Simulation summary

1. wurtzite CdS, substitutional ruthenium impurity at the cadmium site (Ru_Cd): DD-RSH-CAM distance from the Ru atom to its nearest neighbour, S (charge +2) 2.23 Å, displacement of the Ru atom from the lattice site (charge +2) 0.02 Å, distance from the Ru atom to its nearest neighbour, S (charge 0) 2.47 Å, displacement of the Ru atom from the lattice site (charge 0) 0.02 Å
2. 2H-WS2 in P63/mmc, Ru on W's site: HSE06 hybrid DFT distance from the Ru atom to its nearest neighbour, S (charge +1) 2.34 Å, displacement of the Ru atom from the lattice site (charge +1) 0.15 Å, distance from the Ru atom to its nearest neighbour, S (charge 0) 2.31 Å, displacement of the Ru atom from the lattice site (charge 0) 0.28 Å, distance from the Ru atom to its nearest neighbour, S (charge -1) 2.28 Å, displacement of the Ru atom from the lattice site (charge -1) 0.37 Å